DFT results

Zn3NiS5 (Pmn21) was studied in r2SCAN+rVV10, where its maximum local moment m<sub>max</sub> equals 1.38 μ_B and its magnetic energy difference ΔE = E<sub>other</sub> − E<sub>FM</sub> (lowest-energy other order) equals -101 meV per magnetic atom. Within r2SCAN, ordered W<sub>0.5</sub>Mo<sub>0.5</sub>N<sub>2</sub> (F-43m, No. 216) is found to have a magnetic moment of 0.00 μB per atom. Within r2SCAN, CuHgFeS<sub>3</sub> (copper mercury iron sulfide) (C2, No. 5) is found to have a largest altermagnetic band splitting of 0.19 eV, a mean altermagnetic band splitting of 0.038 eV and an altermagnetic (AM) stabilisation energy ΔE = min(E<sub>non</sub>-AM) − min(E<sub>AM</sub>) of 7.7 meV per magnetic atom. SrSc<sub>2</sub>TiS<sub>6</sub> (strontium scandium titanium sulfide) (P-31m, No. 162) was studied in r2SCAN, where its E<sub>f</sub> equals -2.04 eV atom⁻¹. Within r2SCAN+rVV10, Pb<sub>2</sub>TiO<sub>6</sub> (lead titanium oxide) (Pbcn, No. 60) is found to have a mass density of 8.32 g/cc and an energy relative to the most stable decomposition products of 22 meV/atom. A (010) slab of Bi1 Fr3 K1 Pt2 Sb3 (Pmn2<sub>1</sub>, No. 31) was studied in r2SCAN+rVV10, where its E<sub>surf</sub> equals 0.23 J/m2. Within r2SCAN+U, CuCrTiO<sub>4</sub> (copper chromium titanium oxide) (P2/m, No. 10) is found to have a mass density of 4.33 g/cc and an energy relative to the most stable decomposition products of 112 meV/atom. Within r2SCAN, intermetallic Ti<sub>2</sub>MoCr (Pmma, No. 51) is found to have a mass density of 6.44 g/cc, an energy relative to the most stable decomposition products of 48 meV/atom, an atomization energy per atom of 4.64 eV atom⁻¹ and a D(E<sub>F</sub>) of 0.89 per eV per atom. A (10-2) slab of divanadium pentoxide (P2<sub>1</sub>/c, No. 14) was studied in r2SCAN, where its E<sub>surf</sub> equals 0.32 J/m2. HfNb<sub>3</sub>S<sub>2</sub> (hafnium niobium sulfide) (P4mm, No. 99) was studied in MS2, where its volume equals 17.7 Å³/atom. Within r2SCAN, Mg3W7N12 (R-3) is found to have an incompressibility of 281 GPa. Within r2SCAN+U, Cu<sub>2</sub>PtO<sub>4</sub> (copper platinum oxide) (C2/m, No. 12) is found to have a maximum local moment m<sub>max</sub> of 0.66 μ_B, a magnetization of 0.00 T and a magnetic energy difference ΔE = E<sub>other</sub> − E<sub>FM</sub> (lowest-energy other order) of -101 meV per magnetic atom. BaW2Te5 (P-1) was studied in r2SCAN, where its E<sub>f</sub> equals -0.54 eV atom⁻¹. Within r2SCAN+U, Ca<sub>2</sub>TiVO<sub>6</sub> (calcium titanium vanadium oxide) (P2<sub>1</sub>/c, No. 14) is found to have an incompressibility of 186 GPa. Within HSE06, F14 H4 K1 N1 Si1 (P1, No. 1) is found to have a calculated minimum direct band gap of 6.90 eV. Sr<sub>2</sub>Ti<sub>2</sub>RuN<sub>5</sub> (strontium titanium ruthenium nitride) (Immm, No. 71) (double counting: fixed, bands: r2scan, kelvin: 600) was studied in r2SCAN+DMFT at 600 K with a fixed double counting, paramagnetic, where its DMFT bandgap E<sub>g</sub> in the PM phase equals 0.0 eV, its DFT+DMFT mass enhancement factor equals 1.48, its Sommerfeld parameter γ per f.u. in dynamical mean-field theory (DMFT) equals 22.3 mJ/(mol K²), its largest persistent on-site moment along one axis in the paramagnetic DMFT solution equals 0.51 μ_B and its maximum instantaneous local moment along a single axis (DMFT) equals 1.57 μ_B.